Calculated properties

| Crystal | Space group | System | Method | Result |
|---|---|---|---|---|
| Hf0.25Nb0.75B2 | P6/mmm, No. 191 | random mixed crystal | DFT (r2SCAN) | average Nb–B bond length 2.46 Å; average Hf–B bond length 2.46 Å |
| LaCuRhSi2 | I4/mmm | random alloy | DFT (r2SCAN) | average Cu–Si bond length 2.43 Å; average Rh–Si bond length 2.42 Å |
| GaAs0.378Sb0.622 | F-43m, No. 216 | random mixed crystal | r²SCAN+rVV10 | average Ga–Sb bond length 2.62 Å; average Ga–As bond length 2.48 Å |
| Pt0.238Sn0.762Se2 | P-3m1, No. 164 | random mixed crystal | r²SCAN+rVV10 | average Sn–Se bond length 2.71 Å; average Pt–Se bond length 2.52 Å |
| Ta0.233Nb0.767N | P-6m2 | random alloy | DFT (r2SCAN) | average Ta–N bond length 2.22 Å; average Nb–N bond length 2.23 Å |
| Ca0.5Y0.5B6 | Pm-3m, No. 221 | random mixed crystal | DFT (r2SCAN) | average Y–B bond length 3.02 Å; average Ca–B bond length 3.02 Å |
| Pt0.254Ni0.746 | Fm-3m, No. 225 | random mixed crystal | DFT (r2SCAN) | average NN distance d(Ni–Ni) 2.54 Å; average Ni–Pt bond length 2.58 Å; average NN distance d(Pt–Pt) 2.68 Å |
| In0.733La0.267Te | Fm-3m | random alloy | r²SCAN+rVV10 | average In–Te bond length 3.21 Å; average La–Te bond length 3.21 Å |
| Y0.5Gd0.5VO4 | I4_1/amd, No. 141 | random mixed crystal | DFT (r2SCAN) | average Gd–O bond length 2.40 Å; average Y–O bond length 2.38 Å |
| Ag0.733Cu0.267GaO2 | R-3m | random alloy | DFT (r2SCAN) | average Ag–O bond length 2.08 Å; average Cu–O bond length 1.91 Å |
| Lu0.5Tb0.5VO4 | I41/amd | random alloy | DFT (r2SCAN) | average Lu–O bond length 2.34 Å; average Tb–O bond length 2.37 Å |
| Zr0.762Mo0.238S2 | P-3m1 | random alloy | r²SCAN+rVV10 | average Zr–S bond length 2.56 Å; average Mo–S bond length 2.48 Å |